First-principles data

Q: What does PET-OMat-S (machine-learned potential) give for a sheet of TaMoSe3Te (+1% biaxial strain in its plane)?
A: The strain energy per atom is 2.050 meV atom⁻¹ and the average in-plane stress (tensile positive) is 0.958 N/m.

Task: estimate the LDA result for AlGaInP3 (P3m1, trigonal).
Answer: mean atomic volume 21 Å3/atom